Simulation summary

GeBi$_2$Te$_4$, neutral germanium-site vacancy (VGe) in a sheet, 28-atom simulation cell, biaxially strained in-plane by +1%, relative to the pure elements by SevenNet-0 (machine-learned potential) → defect formation energy 0.7 eV
trigonal TaSiC$_2$ in P3m1, neutral carbon-site vacancy (VC) (next to 3 Si and 1 Ta), 36-atom simulation cell, with respect to the elemental phases by PET-MAD-S 1.6 (machine-learned potential) → defect formation energy 1.9 eV
CeMg2Si2-type BaPd$_2$As$_2$, neutral antisite arsenic on the palladium sublattice (AsPd), 30-atom simulation cell, with respect to the elemental phases by PET-OMat-S (machine-learned potential) (remark: doubtful: it relaxed to a cell whose proportions differ from the given one's by over 8%) → defect formation energy 1.3 eV
SrCaBr4 in R-3m, neutral Ca vacancy, 24-atom cell, from the pure elements by PBE → defect formation energy 7.6 eV
B2 TiZn in Pm-3m, neutral Zn-on-Ti antisite, 32-atom cell, Zn-rich by WC (remark: doubtful: it includes the strain energy of another functional's geometry) → defect formation energy 0.2 eV
tetragonal CsPbBr$_3$ in I4/mcm, neutral lead-site vacancy (VPb), 30-atom simulation cell, with respect to the elemental phases by PBE (remark: doubtful: it includes the strain energy of another functional's geometry) → defect formation energy 2.7 eV
Fe2Co3 in I4/mmm, neutral Co vacancy (8-fold site), 25-atom cell, Fe-rich by PBE → defect formation energy 1.6 eV
triclinic In$_6$AlAs$_7$ in P1, neutral arsenic-site vacancy (VAs) (site 2 of 7), 28-atom simulation cell, with respect to the elemental phases by AM05 (remark: doubtful: it includes the strain energy of another functional's geometry) → defect formation energy 2.4 eV
triclinic LaYO$_3$ in P1, neutral oxygen-site vacancy (VO) (site 7 of 9), 30-atom simulation cell, with respect to the elemental phases by PBE → defect formation energy 6.6 eV
trigonal WMoS$_3$Te in P3m1, neutral antisite molybdenum on the tungsten sublattice (MoW), 24-atom simulation cell, with respect to the elemental phases by r²SCAN+rVV10 (remark: doubtful: it includes the strain energy of another functional's geometry) → defect formation energy -0.3 eV
WMoC in P3m1, neutral W interstitial, 27-atom cell, from the pure elements by PBEsol → defect formation energy 6.9 eV
hexagonal HfMoN$_2$ in P-6m2, neutral molybdenum-site vacancy (VMo), 32-atom simulation cell, with respect to the elemental phases by PBEsol → defect formation energy 0.2 eV
orthorhombic PdNiSi$_2$ in Pmn2$_1$, neutral antisite silicon on the nickel sublattice (SiNi), 32-atom simulation cell, with respect to the elemental phases by PBEsol (remark: doubtful: it includes the strain energy of another functional's geometry) → defect formation energy 2.3 eV
zinc-blende SiGe, neutral interstitial lithium (Li$_{i}$), supercell of 54 atoms, under silicon-rich conditions by PBE (remark: doubtful: it includes the strain energy of another functional's geometry) → defect formation energy 0.4 eV
GeSe$_2$, neutral germanium-site vacancy (VGe) in a sheet, supercell of 36 atoms, under selenium-rich conditions by PBE → defect formation energy 1.7 eV
tetragonal In$_3$AsSb$_2$ in I-4m2, neutral indium-site vacancy (VIn) (next to 4 Sb), 30-atom simulation cell, with respect to the elemental phases by PBEsol (remark: doubtful) → defect formation energy 2.3 eV
rutile SnO2 in P42/mnm, neutral Sn vacancy, 24-atom cell, Sn-rich by PBEsol → defect formation energy 12.6 eV
Sn2SeTe in R-3m, neutral Sn interstitial, 28-atom cell, from the pure elements by PBEsol → defect formation energy 2.4 eV
trigonal HfSSe in P3m1, neutral selenium-site vacancy (VSe), 27-atom simulation cell, with respect to the elemental phases by PBE+D3(BJ) → defect formation energy 3.4 eV
hexagonal Cs$_2$TiGe$_3$O$_9$ in P6$_3$/m, neutral oxygen-site vacancy (VO) (next to 2 Ge), 30-atom simulation cell, with respect to the elemental phases by MACE-MPA-0 (machine-learned potential) → defect formation energy 4.4 eV
triclinic HfZrTi$_4$N$_6$ in P-1, neutral titanium-site vacancy (VTi) (site 1 of 2), 24-atom simulation cell, with respect to the elemental phases by MACE-MPA-0 (machine-learned potential) → defect formation energy 3.4 eV
GeSb2Se2Te2 in R3m, neutral Se vacancy (6-fold site), 28-atom cell, from the pure elements by PBE (remark: doubtful: it includes the strain energy of another functional's geometry) → defect formation energy 1.6 eV
dhcp Al, neutral monovacancy (VAl) (site 2 of 2), 48-atom simulation cell, with respect to the elemental phases by EAM (force field) → defect formation energy 0.8 eV
monoclinic Hg$_2$Zn$_3$S$_5$ in Cm, neutral sulfur-site vacancy (VS) (site 3 of 5), 30-atom simulation cell, with respect to the elemental phases by PBE (remark: doubtful: it includes the strain energy of another functional's geometry) → defect formation energy 3.4 eV
orthorhombic WMo$_3$S$_8$ in Pmm2, neutral antisite tungsten on the molybdenum sublattice (WMo) (site 2 of 3), 24-atom simulation cell, with respect to the elemental phases by r²SCAN+D3(BJ) → defect formation energy 0.2 eV
ThCr2Si2-type KNi$_2$Se$_2$, neutral nickel-site vacancy (VNi), 25-atom simulation cell, with respect to the elemental phases by PET-OMat-S (machine-learned potential) → defect formation energy 0.2 eV
hexagonal Nb$_3$CN$_2$ in P-6m2, neutral niobium-site vacancy (VNb) (next to 6 N), 24-atom simulation cell, with respect to the elemental phases by r²SCAN → defect formation energy 4.2 eV
AgSe in F-43m, neutral Se-on-Ag antisite, 32-atom cell, Se-rich by PBE → defect formation energy 0.1 eV
Sb4Se3Te3 in P-1, neutral Te vacancy (6-fold site), 30-atom cell, from the pure elements by PBE (remark: doubtful: it includes the strain energy of another functional's geometry) → defect formation energy 1.6 eV
trigonal Mg$_3$Zn$_5$O$_8$ in P3m1, neutral antisite zinc on the magnesium sublattice (ZnMg) (site 2 of 3), 48-atom simulation cell, with respect to the elemental phases by PBEsol → defect formation energy 2.4 eV
TaNbSi2C4 in P3m1, neutral Nb-on-Si antisite (site 1 of 2), 32-atom cell, from the pure elements by PBE (remark: doubtful: it includes the strain energy of another functional's geometry) → defect formation energy 0.5 eV
rhombohedral In$_4$PAs$_2$Sb in R3m, neutral phosphorus-site vacancy (VP), 32-atom simulation cell, with respect to the elemental phases by PBEsol → defect formation energy 2.0 eV